HSE06//r²SCAN+rVV10 predicts that the removal of one surface atom as CF4(g) on initially bare diamond(100), with symmetric dimers (2×1), after adsorbing 15.8 HF per nm² (lateral cell area of 1.01 nm²) (remark: not checked against measurements; an upper bound; r2SCAN+rVV10's magnetism here may be an artefact) has an E_rem, lowest value among the sites found, any ligands sourced from the surface of 4.94 eV. rev-vdW-DF2//r²SCAN+rVV10 gives the removal of one surface atom as SiCl4(g) on initially bare 4H-SiC(11-20), after adsorbing 14.9 Cl per nm² (1.07 nm² cell) (remark: not checked against measurements; a rebuilt layer, which a real surface needn't reach; an upper bound) an E_rem, lowest value among the sites found, any ligands sourced from the surface of 0.37 eV.